Simulation summary

bare monoclinic ZrO2(001), ordered monolayer of the carboxylic acid C7H6O2 (R-COOH → RCOO* + H*, R = phenyl, H* on a surface anion), 2.48 molecules per nm², 2 per cell; rev-vdW-DF2 (remark: not checked against measurements; the surface may rebuild to a lower form; includes a rearrangement of the surface); reaction energy per molecule relative to the uncoated surface and gas-phase molecules (negative = favorable) -2.71 eV; energy change per unit area on reaction of the gas with the uncoated surface (negative if energy is released) -6.7 eV/nm²
gas-phase dissociative ionization e⁻ + Hf(SiH3)(NMe2)3 → Hf(NMe2)3 + SiH3⁺ + 2 e⁻; r2SCAN-D4//ωB97X-D3(BJ) (remark: not checked against measurements); thermochemical threshold at 0 K 11.28 eV
loss of one H atom from adsorbed AlHCl2 to the surface, forming AlCl2* and H*, on Al-terminated Ni2Al3(10-11); rev-vdW-DF2 (remark: this method missed its lab check); forward activation barrier from the adsorbed reactant 0.50 eV; apparent activation barrier, referenced to the gas-phase reactant -1.89 eV
gas-phase proton-transfer reaction MoH3Cl2 + H2 → MoH4Cl + HCl; collision-limit rate theory on CCSD(T)//ωB97X-D3(BJ) (remark: the same calculation in ωB97M-V missed its lab check on rates; no saddle was found, and the real rate may be far lower); base-10 logarithm of an upper limit to the limiting high-pressure rate constant k∞ in cm³ molecule⁻¹ s⁻¹ at 100 °C -28.5; base-10 logarithm of an upper limit to the limiting high-pressure rate constant k∞ in cm³ molecule⁻¹ s⁻¹ at 200 °C -24.1; base-10 logarithm of an upper limit to the limiting high-pressure rate constant k∞ in cm³ molecule⁻¹ s⁻¹ at 300 °C -21.3; base-10 logarithm of an upper limit to the limiting high-pressure rate constant k∞ in cm³ molecule⁻¹ s⁻¹ at 400 °C -19.3
β-Si3N4, rhodium interstitial, charge +1, spin 1, about S6 symmetry, nucleus: Si with 4 N at 1.71 to 1.76 Å, 2.81 Å from the atom with the most spin, mean of 6 alike; HSE06; Voronoi spin population of the atom -0.003 electrons; integrated p spin density inside the atomic PAW sphere -0.001 electrons
the reaction CH3OH* → CH2OH* + H* on Ir(111) precovered with 1.9 (Cp) per nm², 1.61 nm² cell; harmonic transition-state theory on RPBE//rev-vdW-DF2 (remark: the layer has a lower arrangement that the search missed; any barrier to entering the layer is left out); log10 of the reactive sticking coefficient at 300 °C, neglecting site blocking by the layer -11.8
polar orthorhombic (Pca21) Hf0.5Zr0.5O2 with N on 1.56% of the anion sites and F on 1.56% of the anion sites, stress-free, one quasi-random Hf16Zr16O62NF cell, uniform polarization reversal through the tetragonal structure; PBEsol (remark: not checked against measurements); polarisation switching barrier 60.8 meV per formula unit; E_reversed − E_initial (dopants fixed in place) 2.1 meV per formula unit; Ps = ΔP/2 along the c axis 52.8 μC/cm²
fluorinated monoclinic HfO2(-111), with 18.3 F per nm², reaction HfBr4* → Hf vacancy + HfBr4(g) at a top Hf atom (originally bonded to 6 F; already out on the surface, 6.3 Å from its lattice site), in a rebuilt form of the surface, 1.31 nm² cell; HSE06-D3(BJ)//r2SCAN+rVV10 (remark: not checked against measurements; a state may be metastable; the surface has many rebuilt forms, and lower ones may exist; the surface is metastable, as it has a lower form); desorption energy (E_des) of the etch product 2.40 eV
α-phase PdCl2(110), reaction Pd* + Cl* + C2H6(g) → Pd(C2H5)* + HCl(g) at a top Pd atom (originally bonded to 4 Cl), 1.55 nm² cell; rev-vdW-DF2//r2SCAN+rVV10 (remark: not checked against measurements); reaction energy of ligand uptake 1.60 eV
β-Ga2O3 [C2/m], Cd on Ga's site, on the Ga site with 6 O neighbours at a mean 2.00 Å, net spin 2 μB at charge +1 and 1 μB at charge 0; HISS (remark: such values missed their lab check); Eem for electron capture at q = +1 (vertical, if radiative) 2.86 eV; E_opt (vertical), electron photoionization to the conduction band from charge 0 5.29 eV
diffusion of subsurface H toward the Ru(10-11) surface, 1.5 H atoms/nm², from its most stable site 2.15 to 4.3 Å deep to that up to 2.15 Å deep; RPBE on rescaled rev-vdW-DF2 geometries (remark: the same calculation in rev-vdW-DF2 missed its lab check); overall activation energy (no ZPE) 0.49 eV
cubic diamond (Fd-3m) with 3.12% substitution of C by N (dopant density 5.5×10²¹ cm⁻³), periodic array of neutral dopants, at the undoped r2SCAN lattice, site symmetry 3m, no spin-orbit coupling; TASK on r2SCAN geometries (remark: not checked against measurements); calculated majority-spin in-gap impurity band centroid above the valence band edge 2.26 eV; calculated onset of the in-gap majority-spin impurity band (VBM set to zero) 1.79 eV; calculated height of the majority-spin in-gap dopant band top above the VB edge 2.62 eV; occupancy of the majority-spin in-gap impurity band 100 %; percentage nitrogen character of the dopant-induced in-gap band in the majority spin channel 27 %; proportion of the impurity-induced majority-spin gap states on the nitrogen atom's nearest neighbours 47 %
bare Cu(111), Si atom (bonded to 4 O) of intact adsorbed Si(OEt)4, coverage 0.67 per nm²; PBEsol ΔSCF on r2SCAN+rVV10 geometries (remark: its lab check passed, but had no case like this); Si 2p3/2 core-level binding energy (CLBE, Fermi-level reference, aligned to one measured peak) 102.74 eV
amorphous Ru70Ta30 with one Ru atom replaced by Ge, mean over sites; r²SCAN (remark: not checked against measurements; a learned potential made the glass; sites were chosen for an easy hop of the host's atom); vacancy binding energy, Eb, with a neighbouring Ru vacancy (positive if attractive) 0.29 eV; activation barrier for a jump into an adjacent vacant Ru site 0.22 eV
reaction Al(EtCp)* → Al* + (EtCp)* on Al/Ru-terminated RuAl(110); RPBE//rev-vdW-DF2 (remark: the barrier may be too low, as DFT didn't follow the whole path; DFT didn't follow the whole path); forward activation barrier from the adsorbed reactant 1.03 eV; apparent activation barrier, referenced to the gas-phase reactant -1.06 eV
*MoOF4 → *MoOF3 + *F on Mo(110) predosed with oxygen to 10.7 atoms nm⁻², 1.12 nm² cell; harmonic transition-state theory on r2SCAN+rVV10//rev-vdW-DF2 (remark: the same calculation in rev-vdW-DF2 missed its lab check on clean surfaces' barriers; the layer rearranges into a higher form than its reference, and a lower one may exist; an adsorbed state may be short-lived; the layer has a lower arrangement that the search missed); lg(k_fwd/s⁻¹) at 200 °C 9.2; lg(k_fwd/s⁻¹) at 300 °C 10.0; lg(k_fwd/s⁻¹) at 400 °C 10.6
α-quartz GeO2, titanium substituting for germanium, charge 0, atom: Ge with 4 O at 1.74 to 1.76 Å, 3.2 Å from the defect; PBEsol ΔSCF on r2SCAN geometries (remark: such values missed their lab check); ΔEB(Ge 2p) relative to the perfect crystal -0.14 eV
H2 adsorbed on Ru/Si-terminated CsCl-type RuSi(110) precovered with 14.4 H per nm², 0.97 nm² cell; rev-vdW-DF2 (remark: this method missed its lab check on clean surfaces; it binds differently on the clean surface); ΔΔE_ads vs. clean surface (positive = weaker binding) 0.28 eV
non-crystalline In–Ga–Zn oxide with [In]:[Ga]:[Zn] = 2:1:1, O atom (bonded to 2 In, 1 Ga and 1 Zn; 3.98 Å from the defect) at an O vacancy holding one H (charge +1; as H on metal; the missing O was bonded to 1 In and 2 Ga; nearest metals Ga at 1.7 Å, Ga at 2.2 Å, In at 2.3 Å, In at 3.0 Å and Zn at 3.4 Å); r²SCAN (remark: not checked against measurements; a learned potential made the glass; without the cell's charged background, about 0.2 eV higher per unit of positive charge; with the core hole its sign may differ); O 1s XPS binding energy shift (initial-state approximation) referenced to the mean of all O sites in the defect-free film 0.38 eV; O 1s binding energy shift in the initial-state approximation, relative to the same atom without the defect -0.02 eV
NiSi(010) (clean surface, Pnma indexing, b = shortest axis), C atom (bonded to H, 2 C and Ru, and to Ni of the surface) of intact adsorbed RuCp2, coverage 0.89 per nm²; r2SCAN ΔSCF on r2SCAN+rVV10 geometries (remark: not checked against measurements; the thin slab distorts; the surface is metastable, as it has a lower form; partly dissociated, with a bond stretched by over 18%); C 1s core-level shift relative to C bonded to H, 2 C and Ru in gas-phase RuCp2 (adsorbate-free surface's work function added) -0.69 eV; initial-state part of the C 1s shift (relative to C bonded to H, 2 C and Ru in gaseous RuCp2, after adding the adsorbate-free surface's work function) 1.93 eV; final-state (screening) part of the C 1s shift (relative to C bonded to H, 2 C and Ru in gaseous RuCp2, after adding the adsorbate-free surface's work function) -2.62 eV
diamond(111) slab whose top C atoms each bear a single H, Hf atom (in Cl3Hf; bonded to 3 Cl, and to C of the surface) of the adsorbed product of the step C-H* + HfCl4 → C-HfCl3* + HCl, coverage 1.14 per nm²; r2SCAN ΔSCF on r2SCAN+rVV10 geometries (remark: its lab check passed, but had no case like this; its calibration, in a metal, may not carry over; the product may have lower forms; less sure, as electrons probably drifted into a level that the hole pulls down; less sure for a transition metal in a compound); Hf 4f7/2 BE (vs. E_vac of the adsorbate-free surface, one-point calibration to experiment) 21.52 eV
bare monoclinic HfO2(001), surface Hf atom (bonded to 6 O, and to N of the adsorbate; 1.0 Å below the adsorbate-free surface's top heavy atom) beside intact adsorbed N2H4, coverage 0.95 per nm²; PBEsol ΔSCF on r2SCAN+rVV10 geometries (remark: its lab check passed, but had no case like this; the surface is metastable, as it has a lower form; less sure for a transition metal in a compound); Hf 4f7/2 core-level shift with respect to the substrate line 0.10 eV
clean Ag(111) surface after uptake of 13.9 S atoms/nm², 0.86 nm² cell; r2SCAN+rVV10 (remark: a rebuilt layer, which a real surface needn't reach; from a provisional projection); mean ICOHP in the starting surface of the silver–silver back bonds that remain intact, surface Ag subsequently bonded to 2 added S -0.61 eV; mean ICOHP of the intact Ag–Ag back bonds after modification, for surface Ag bonded to 2 added S -0.49 eV
Al [Fm-3m, No. 225], nickel atoms randomly occupying aluminum lattice sites, 12.0 per 100 lattice sites, atoms at rest, averaged over directions; LDA + Kubo-Greenwood on PBEsol geometries; ρ_res 19.4 μΩ·cm; residual resistivity per unit defect concentration 1.6 μΩ cm per % of sites